rhombohedral Ga2Zr5C3 in R-3m, native Ga interstitial (Ga_i) | r2SCAN (remark: with the framework broken) | Ga binding energy (one added atom): 1.06 eV
monoclinic ZnCd5O6 in C2/m, Ga interstitial (Ga_i) | r2SCAN (remark: sensitive to the k-mesh, may include the filling of a band, with the framework broken) | Ga binding energy (one added atom): -1.88 eV
monoclinic Zr6C3O2 in C2/m, Ga interstitial (Ga_i) | r2SCAN | Ga binding energy (one added atom): -2.12 eV | lattice volume expansion due to a single gallium interstitial: 16.5 Å³ | Ga-induced change in net cell magnetic moment (one atom added): 0.00 Bohr magnetons
trigonal Ti3Hf2N4 in P-3m1, Ga interstitial (Ga_i) | r2SCAN | Ga binding energy (one added atom): -2.25 eV | lattice volume expansion due to a single gallium interstitial: 15.8 Å³ | Ga-induced change in net cell magnetic moment (one atom added): 0.00 Bohr magnetons